DFT results

| compound | symmetry | system | method | remark | result |
|---|---|---|---|---|---|
| Mg2Cd2Te3Se | C2 | F on Se's site | HSE06 | - | charge-state transition level (+/−) referenced to the VBM 1.76 eV; charge-state transition level (+/−) under the CBM 0.56 eV |
| CaAlSiO4F | C2/c | Co on Al's site, in the growth that favours it most | r2SCAN with HSE06 band edges | further charges may be stable | formation energy for EF in the middle of the band gap 0.63 eV |
| CaMg(AsO4)F | C2/c, #15 | S replacing F (SF) | HSE06 | further charges may be stable | charge-state transition level (3+/+) referenced to the VBM 2.52 eV; charge-state transition level (3+/+) under the CBM 3.80 eV; charge-state transition level (+/0) referenced to the VBM 3.27 eV; donor ionization energy (+/0) 3.04 eV; acceptor ionization energy (0/−) 3.59 eV; charge-state transition level (0/−) under the CBM 2.73 eV |
| YPd2Ge | Pnma, #62 | (100) slab, Y termination above Ge | r2SCAN | - | scalar surface stress ½ Tr f (positive if tensile) 1.8 N/m |
| Lu2Ru0.75Sn1.25O7 | Fd-3m, #227 | disordered solid solution | r2SCAN | - | mixing enthalpy ΔH_mix 7.7 meV per atom; regular-solution interaction parameter 0.181 eV per shared site; density ρ 8.57 g/cm3; volume in excess of the Vegard's law prediction 0.0 % |
| AgAlSiSe4 | I-4, #82 | B replacing Si (BSi) | r2SCAN+rVV10 with HSE06 band edges | - | number of unpaired electrons (q = 0) 1; number of unpaired electrons (q = -1) 0.00 |
| CuAu-ordered InGaP2 | P-4m2 | (001) surface, ending in half a plane of Ga over P | r2SCAN | - | surface energy σ 1.01 J m-2 |
| Mg3ZnO4 | Pmmm, #47 | Mg vacancy defect (VMg), Wyck. 1a, frac. coords. 0 0 0 | r2SCAN with HSE06 band edges | further charges may be stable | charge-state transition level (−/2−) referenced to the VBM 1.02 eV; charge-state transition level (−/2−) under the CBM 3.86 eV |
| VO(PO4) | C2/m, #12 | - | r2SCAN+rVV10 | - | monolayer EA 6.06 eV; layer thickness between outermost atomic planes 2.15 Å; interlayer distance in the bulk crystal 4.18 Å; min. interlayer contact length 2.56 Å |
| In6SbO12 | R-3, #148 | (14-50) slab, 2 O termination above In6SbO8 | r2SCAN | - | scalar surface stress ½ Tr f (positive if tensile) 1.5 N/m |
| LaS2 | Pnma | P on S's site, site 4c at 0.39 0.25 0.14, in the growth that favours it most | r2SCAN with HSE06 band edges | further charges may be stable | formation energy for EF in the middle of the band gap 1.35 eV |
| ScPSe3S | P-1, #2 | Sc vacancy defect (VSc) | HSE06 | further charges may be stable | charge-state transition level (2+/+) referenced to the VBM 0.07 eV; charge-state transition level (2+/+) under the CBM 1.94 eV; charge-state transition level (+/−) referenced to the VBM 0.80 eV; charge-state transition level (+/−) under the CBM 1.20 eV; charge-state transition level (−/3−) referenced to the VBM 1.76 eV; charge-state transition level (−/3−) under the CBM 0.25 eV |